{"formula": "HfZrCN", "sg": "R3m", "xc": "Ziman's formula (on r2SCAN's electron-phonon coupling, with PBEsol's spin-orbit correction)", "(1/ρ)(dρ/dT) of the phonon-limited resistivity at room temperature in r2SCAN with any SOC correction [% per K]": 0.467}
{"formula": "TiNiIr₂", "sg": "Cmmm", "case": "spin-orbit: if heavy", "xc": "Ziman's formula (on r2SCAN's electron-phonon coupling, with PBEsol's spin-orbit correction)", "(1/ρ)(dρ/dT) of the phonon-limited resistivity at room temperature in r2SCAN with any SOC correction [% per K]": 0.368}